{"formula": "Hf3Al4C6", "sg": "R-3m", "xc": "r2SCAN meta-GGA", "crystal density [g/cm³]": 7.68, "formation energy with respect to competing phases [meV/atom]": 20, "atomisation energy per atom [eV atom⁻¹]": 6.70, "D(E_F) [per eV per atom]": 0.14}
{"formula": "cesium potassium telluride (CsKTe3)", "sg": "Cmc21", "xc": "G0W0 with the Wannier-Mott model (from r2SCAN)", "remark": "with the binding by the Wannier-Mott model", "calculated optical band gap (G0W0-BSE) [eV]": 1.21}
{"formula": "Y3Sc2Sb3", "sg": "P63/mcm", "xc": "r2SCAN meta-GGA", "calculated energy gap [eV]": 0.00}
{"formula": "MgCdGe2As4", "sg": "I-4", "xc": "r2SCAN+rVV10", "E_f [eV atom⁻¹]": -0.24}
{"formula": "potassium copper selenide (KCuSe2)", "sg": "Pmmm", "case": "(012) face", "xc": "r2SCAN+rVV10", "work function [eV]": 4.54}
{"formula": "MgAl2SiN4", "sg": "Pc", "xc": "HSE06 hybrid DFT", "calculated energy gap [eV]": 5.42}
{"formula": "Th-Zn compound ThZn3", "sg": "P63/mmc", "xc": "r2SCAN meta-GGA", "E_f [eV atom⁻¹]": -0.28}
{"formula": "RbBaI3", "sg": "R-3", "xc": "r2SCAN meta-GGA", "shear modulus G [GPa]": 3, "Young's modulus of elasticity [GPa]": 7}
{"formula": "LuPdGa", "sg": "P-62m", "xc": "r2SCAN meta-GGA", "magnetic moment [μB/atom]": 0.00}
{"formula": "yttrium antimonide (Y5Sb3)", "sg": "P63/mcm", "xc": "r2SCAN meta-GGA", "remark": "the magnetic order is undecided", "site magnetic moment (max.) [Bohr magnetons]": 0.26, "saturation magnetic polarisation J_s [T]": 0.07, "absolute spin polarisation at the Fermi level [%]": 13, "min(E_non-FM) − E_FM [meV per magnetic atom]": 1}
{"formula": "FeAl6Si2", "sg": "P-62m", "xc": "r2SCAN meta-GGA", "shear modulus G [GPa]": 65, "Young's modulus of elasticity [GPa]": 161}
{"formula": "cobalt(II) pyrovanadate", "sg": "P21/c", "xc": "r2SCAN+U", "crystal density [g/cm³]": 4.28, "formation energy with respect to competing phases [meV/atom]": -8}
{"formula": "LiSiBO4", "sg": "I-4", "xc": "r2SCAN meta-GGA", "E_f [eV atom⁻¹]": -2.78}
{"formula": "BaI2·2H2O", "sg": "C2/c", "xc": "diffusion Monte Carlo on cohesion (with LDA's fixed nodes)", "diffusion Monte Carlo cohesive energy [eV atom⁻¹]": 3.64}
{"formula": "hafnium copper phosphide (HfCu2P2)", "sg": "P-3m1", "xc": "r2SCAN meta-GGA", "bulk modulus B [GPa]": 140}
{"formula": "samarium iridium germanide (Sm2Ir3Ge5)", "sg": "Ibam", "case": "(021) face", "xc": "r2SCAN meta-GGA", "surface energy γ [J m⁻²]": 1.39}